ωB97M-V//ωB97X-D3(BJ) gives the gas-phase dissociative electron attachment e⁻ + Ti(vinyl)(NMe2)3 → Ti(NMe2)3⁻ + C2H3 (remark: not checked against measurements; a ground state's spin is unsure) a thermodynamic threshold (T = 0 K) of 3.05 eV.
r2SCAN+rVV10 gives a Ti atom (in Cl2HOTi; bonded to O and 2 Cl, and to 2 O of the surface) of the adsorbed product of the step O-TiCl3* + H2O → O-TiCl2(OH)* + HCl (earlier: TiCl4 binds at O-H and loses Cl as HCl) on am-InGaZnO$_{4}$ with a surface OH concentration of 6.9 per nm² (surface concentration Γ = 0.86 nm⁻²) (remark: one small patch, and a learned potential made the glass; the surface is metastable, as it has a lower form; the product may have lower forms) a Ti-O bond distance of 2.00 Å, a Ti-Cl bond length (min) of 2.25 Å, a longest Ti-Cl bond distance of 2.31 Å, a d$_{min}$(Ti_ads–O_surf) of 1.73 Å, a longest adsorbate–surface Ti–O bond of 2.01 Å and a height relative to the topmost heavy atom of the surface before adsorption of 0.3 Å.
r2SCAN+rVV10 gives a shorted ferroelectric capacitor with P4mm KNbO$_{3}$(001) meeting the terminal Ru plane of RuAl(001) at both interfaces (NbO$_{2}$-terminated bottom, KO-terminated top, 16 cation monolayers, CsCl-prototype RuAl electrodes strained to match the film, abrupt single-domain supercell, polarization pointing toward the top electrode) (remark: not checked against measurements; the electrode is strained by up to 5.8%; carriers spilled into the film in r2SCAN+rVV10, so barriers and fields reflect a pinned band edge, not the interface) a bulk-normalized out-of-plane polarization at the film's midplane of 71 %.
RPBE//rev-vdW-DF2 predicts that Cu(acac)2 adsorbed on Al/Cu-terminated θ-CuAl2(101) (acac: acetylacetonate) (remark: the same calculation in rev-vdW-DF2 missed its lab check on binding energies; some starts fell apart, so it may be short-lived) has a G$_{ads}$ (harmonic), 10 Pa, 200 °C of -0.70 eV, a G$_{ads}$ (harmonic), 10 Pa, 300 °C of -0.39 eV and a G$_{ads}$ (harmonic), 10 Pa, 400 °C of -0.09 eV.
HSE06-D3(BJ)//r2SCAN+rVV10 predicts that the etch step *GaCl + *N + HF(g) + H2O(g) → *GaCl-F + *N-H + H2O(g), where F is shared with Ga and Ga (HF splitting its H-F bond over GaCl and N, with H2O as the proton's relay) on GaN(0001) with three Cl for every four top Ga atoms (starting geometry around one N atom: N-Ga bonds of 1.93, 1.94, 1.95 and 1.98 Å, in a cell of 1.05 nm²) (remark: not checked against measurements; a higher saddle may lie on the way; other bonds change too; the polar slab has an unscreened field; the saddle covers only a later part of the step) has an activation energy from the adsorbed state of 1.90 eV, a saddle-point energy relative to the separated reactants of 0.67 eV and an overall activation energy with desorption included, taken as the largest climb from any state to a later one of 1.95 eV.
ωB97M-V//ωB97X-D3(BJ) predicts that the formation of Ta(N(CH$_{3}$)$_{2}$)4(SiHCl$_{2}$) and HN(CH$_{3}$)$_{2}$ from Ta(N(CH$_{3}$)$_{2}$)5 and SiH$_{2}$Cl$_{2}$ in the gas phase (remark: not checked against measurements) has a ΔH$_{r}$(T = 298 K) of 43.8 kJ/mol, a Gibbs free energy change for the reaction at 100 °C and 1 bar of 39.7 kJ/mol, a Gibbs free energy change for the reaction at 200 °C and 1 bar of 39.4 kJ/mol, a Gibbs free energy change for the reaction at 300 °C and 1 bar of 39.2 kJ/mol and a Gibbs free energy change for the reaction at 400 °C and 1 bar of 39.2 kJ/mol.
PBEsol on rescaled r2SCAN geometries predicts that a free-standing 0.79 nm diameter [0001] nanowire of Ti (P63/mmc) (13 atoms per repeat, 300 K, current along the wire) (remark: not checked against measurements; partly reconstructed from the ideal cut; a lower magnetic state may have been missed) has a ballistic conductance of 2.80 G₀, a ballistic conductance per unit cross-sectional area of 0.457 ×10¹⁵ S/m², a ballistic conductance per unit area relative to bulk of 0.619, a (σ/τ)/(σ/τ)_bulk at equal constant τ of 0.395 and a majority-spin fraction of the ballistic conductance of 62 %.
DFT-HSE06 gives Nb on Hf's site next to Si on Hf's site in monoclinic HfO2 (P21/c) (charge -2, spin 1/2, about C1 symmetry, nucleus: O with 1 Si at 1.65 Å, 1 Hf at 2.11 Å and 1 Nb at 2.16 Å, 2.16 Å from the atom with the most spin) (remark: may be spin-contaminated) a smallest-magnitude principal value of the ¹⁷O hyperfine tensor of 38.5 MHz, an oxygen-17 hyperfine interaction tensor eigenvalue with the middle absolute value of 51.0 MHz, a principal component of A(¹⁷O) with the largest absolute value of 78.1 MHz and a core spin-polarisation contribution to A$_{iso}$(¹⁷O) of -4.14 MHz.
r2SCAN ΔSCF predicts that an In atom (with a share of the trapped electrons; neighbours O at 2.11, 2.12 and 2.20 Å; nearest metal Zn at 3.06 Å; 1.71 Å from the defect) at an O vacancy with one H 2.7 Å away (charge -1; as H on metal; the missing O was bonded to 2 In and 2 Zn; the metals nearest to the vacant site are In at 1.7 Å, Zn at 1.9 Å, In at 2.0 Å, Zn at 2.7 Å and Ga at 3.6 Å) in amorphous In-Ga-Zn-O (In:Ga:Zn = 5:1:6) (remark: not checked against measurements; a learned potential made the glass; it may ionize in a larger cell; metals trap two of the electrons, and in HSE06 such forms are almost never as stable as charge +1; without the cell's charged background, about 0.2 eV higher per unit of positive charge) has an In 3d XPS binding energy shift vs. the mean over In atoms in the defect-free film of -0.76 eV.
rev-vdW-DF2 gives the band of the symmetric Si-N stretch of NH bonded to two Si (mixed with the symmetric Si-O stretch of O bonded to C and Si; one mode per cell) at the reacting site after the step N-H* + SiPh(OMe)3 → N-SiPh(OMe)2* + MeOH on β-Si3N4(0001) with 6.0 NH2 and 6.0 NH per nm² (1.5 nm² cell) (remark: the product may have lower forms) an avg. bond length (stretching bonds) of 1.735 Å.
ωB97X-D3(BJ) predicts that the product complex of the gas-phase ligand exchange Cu(iPr-amd) + AlI3 → CuI + Al(iPr-amd)I2 (singlet; iPr-amd: N,N'-diisopropylacetamidinate) has a scissile Cu–N bond distance of 2.84 Å, a Cu–N Mayer BO (bond cleaved in the reaction) of 0.00, a scissile Al–I bond distance of 4.96 Å, an Al–I Mayer BO (bond cleaved in the reaction) of 0.00, a Cu-I internuclear distance for the bond formed in going from reactants to products of 2.41 Å and a MBO(Cu–I) for the bond formed during the reaction of 0.95.
r2SCAN+rVV10 predicts that the reaction Ge-S + H2S → Ge-SH + H-S of one molecule with one Ge-S bond in a-GeS$_{2}$ (transition structure for scission of a representative 2.26 Å bond in a 82° Ge–S–Ge bridge, target Ge bound to 4 S, departing S to 2 Ge) (remark: a learned potential made the glass) has an imaginary wavenumber ν̃‡ with the spectator glass atoms fixed of 129 cm^-1, a Ge(attacked)–S(leaving) distance of 2.91 Å, a Ge–S_mol distance at the attacked Ge of 2.36 Å, a separation between the incoming molecule's S and the transferred H of 1.39 Å and a separation between the departing sulfur and the hydrogen being transferred of 2.11 Å.
LAK ΔSCF on r2SCAN geometries predicts that an O atom (of a hydroxyl; neighbours Zn at 2.05 Å (which has 4 O), Zn at 2.06 Å (4 O), Zn at 2.09 Å (4 O); H at 1.005 Å; 1.0 Å from the defect) at interstitial H (charge +1; as a hydroxyl; nearest metals Zn at 2.3 Å, Zn at 2.4 Å, Zn at 2.8 Å, Zn at 2.9 Å and In at 2.9 Å) in amorphous In-Ga-Zn-O (In:Ga:Zn = 1:3:6) (remark: a learned potential made the glass; without the cell's charged background, about 0.2 eV higher per unit of positive charge) has an O 1s XPS binding energy shift vs. the mean over O atoms in the defect-free film of 1.47 eV.
DD-PBE0 on HSE06 geometries predicts that a nearest-neighbor Be$_\text{Si}$–B$_\text{C}$ pair in 4H-SiC (P6$_{3}$mc) (4H polytype, charge 0, spin 1/2, on the hexagonal site of Si and the quasi-cubic site of C, about Cs symmetry, nucleus: C with 1 Be at 1.82 Å and 3 Si at 1.86 to 1.88 Å, 3.19 Å from the atom with the most spin, mean of 2 alike) (remark: this charge is never the stable one; probably depends on the cell's size) has a carbon-13 contact hyperfine coupling of 8.53 MHz, a dipolar ¹³C hyperfine coupling constant T (A∥ = a$_{iso}$ + 2T) of 7.70 MHz and a Voronoi spin population of the atom of 0.072 electrons.
r2SCAN on HSE06 geometries predicts that a nearest-neighbor O$_\text{i}$–Mo$_\text{In}$ pair in c-In$_{2}$O$_{3}$ (charge 0, spin 1/2, on the In site with 6 O at a mean 2.19 Å, about C1 symmetry, nucleus: In with 6 O at 2.13 to 2.24 Å, 3.42 Å from the atom with the most spin) (remark: the isotropic part lacks core polarization) has a ¹¹⁵In isotropic hyperfine constant of 234 MHz and an axial component of the ¹¹⁵In hyperfine tensor, (A∥ − a$_{iso}$)/2 of 2.90 MHz.
PBE0-D3(BJ)//ωB97X-D3(BJ) predicts that the gas-phase ligand exchange SiHCl2CH3 + Al(CH3)3 → SiCl2(CH3)2 + AlH(CH3)2 (remark: not checked against measurements) has an activation enthalpy at 298 K relative to the separated reactants on the singlet surface of 66.2 kJ/mol.